Crystal	Symmetry	Theory	Result
Na4U3NpN8	R-3m, #166	r2SCAN	spontaneous magnetization 0.24 T
Na2Np2VS6	C2/m, #12	r2SCAN	spontaneous magnetization 0.41 T
YCo5P3	Cmcm, #63	r2SCAN	spontaneous magnetization 0.31 T; electron spin polarisation at εF 35 %
Y2MnRuSi2	P-4m2, #115	r2SCAN	spontaneous magnetization 0.33 T; electron spin polarisation at εF 14 %
CuRuO3	Im-3	r2SCAN+U	spontaneous magnetization 0.35 T; electron spin polarisation at εF -100 %
Hf3Co6P5	Pmmn, #59	r2SCAN	spontaneous magnetization 0.049 T; electron spin polarisation at εF 20 %
Ni5Cu	Cmmm	r2SCAN	spontaneous magnetization 0.60 T; electron spin polarisation at εF -74 %
RbCoTaS3	P21/m	r2SCAN	spontaneous magnetization 0.11 T; electron spin polarisation at εF -26 %
V6NiAs	Pm-3, #200	r2SCAN	spontaneous magnetization 0.37 T; electron spin polarisation at εF 10 %
Y3PtN	Cmcm	r2SCAN	spontaneous magnetization 0.045 T; electron spin polarisation at εF 41 %
Cr2RhIr5	Amm2	r2SCAN	spontaneous magnetization 0.21 T; electron spin polarisation at εF 34 %
EuAgSb	P63/mmc	r2SCAN+rVV10	spontaneous magnetization 1.03 T; electron spin polarisation at εF 99 %
Y2Co3Al	R-3m, #166	r2SCAN	spontaneous magnetization 0.45 T; electron spin polarisation at εF -19 %
Mn2MoGa	P4/mmm, #123	r2SCAN	spontaneous magnetization 1.11 T; electron spin polarisation at εF 42 %
ordered Ba0.5Sr0.25Ca0.25	Pmmm, #47	r2SCAN	spontaneous magnetization 0.010 T; electron spin polarisation at εF -4 %
TaMnNi6	P4/mmm	r2SCAN	spontaneous magnetization 0.62 T; electron spin polarisation at εF -34 %